First-principles data

Within HSE06+D3(BJ), monoclinic SiGeS<sub>4</sub> (No. 4) (remark: doubtful: it includes the strain energy of another functional's geometry) is found to have an energy of mixing from SiS2 and GeS2 in the P21/c structure of 0.442 meV/atom.